{"compound": "gas-phase reaction Al(CH3O)I2 → Al(CH3O)I + I", "method": "CCSD(T)//PBE0-D3(BJ)", "remark": "not checked against measurements", "ΔrH(298 K) [kJ/mol]": 335.1}
{"compound": "the gas-phase reaction Ru(EtCp)(dmpd) + H2O → Ru(EtCp)(OH) + Hdmpd", "system": "dmpd: 2,4-dimethylpentadienyl", "method": "r²SCAN-D4//PBE0-D3(BJ)", "remark": "not checked against measurements", "ΔH_rxn at 298 K [kJ/mol]": 179.1}
{"compound": "gas-phase reaction MoO2Et2 → MoO2HEt + C2H4", "method": "CCSD(T)//PBE0-D3(BJ)", "remark": "not checked against measurements", "ΔH_rxn at 298 K [kJ/mol]": 117.9}
{"compound": "the gas-phase reaction IrF3 → IrF2 + F", "method": "optB88-vdW//PBE0-D3(BJ)", "remark": "not checked against measurements", "ΔrH(298 K) [kJ/mol]": 354.3}
{"compound": "the gas-phase reaction Si(OtBu)4 + NH3 → Si(NH2)(OtBu)3 + tBuOH", "method": "r²SCAN-D4//PBE0-D3(BJ)", "remark": "not checked against measurements", "ΔH_rxn at 298 K [kJ/mol]": 58.4}
{"compound": "metathesis reaction Co(CH2CHCH2)(CO)3 + Al(CH3)2Cl → CoCl(CO)3 + Al(CH2CHCH2)(CH3)2 in the gas phase", "method": "PW6B95-D3(BJ)//ωB97X-D3(BJ)", "remark": "not checked against measurements", "ΔrH(298 K) [kJ/mol]": 78.5}
{"compound": "gas-phase reaction Al(CH3CH(CH3)O)(C2H5)2 → Al(CH3CH(CH3)O)(C2H5)(CH2) + CH3", "method": "ωB97M-V//PBE0-D3(BJ)", "remark": "not checked against measurements", "ΔrH(298 K) [kJ/mol]": 346.0}
{"compound": "gas-phase reaction Ni(MeCp)2 + H2 → Ni(MeCp)H + MeCpH", "method": "PBE0-D3(BJ)", "remark": "not checked against measurements", "ΔH_rxn at 298 K [kJ/mol]": 146.4, "entropy of reaction, ΔS_rxn (T = 298 K, P = 1 bar) [J/(mol K)]": 64}